Formula & Space group & System & Theory & Volume [Å³ per atom] \\
\hline
Ag$_{2}$CdSiS$_{2}$Se$_{2}$ & Fmm2, No. 42 & - & PET-OMAD-S (machine-learned potential) & 23.2 \\
MgHgBeS$_{3}$ & Imm2, No. 44 & - & PET-OMAD-S (machine-learned potential) & 20.2 \\
Fr2WOCl5 & I4mm & - & PET-MAD-S 1.6 (machine-learned potential) & 29.8 \\
Li$_{2}$Ga$_{2}$Se$_{3}$S & C2, No. 5 & - & SevenNet-l3i5+D3(BJ) (machine-learned potential) & 21.9 \\
NbS$_{2}$ (niobium disulfide) & R$\bar{3}$m, No. 166 & at 1.5 GPa & BEEF-vdW & 19.9 \\
MgYZn$_{2}$In & I$\bar{4}$m2, No. 119 & - & AM05 & 20.3 \\
WNbAl10 & P312 & - & WC & 15.6 \\
TaW$_{3}$ & Immm, No. 71 & +1% biaxial strain in the (001) plane & HISS & 16.3 \\